When AgAuCd2As2 (space group R3m) (on the lattice of AgAuCd2Sb2) is calculated with PBE, the mean NN distance is 2.883 angstrom and the average distance from the As site to its 4 nearest neighbors is 2.891 angstrom.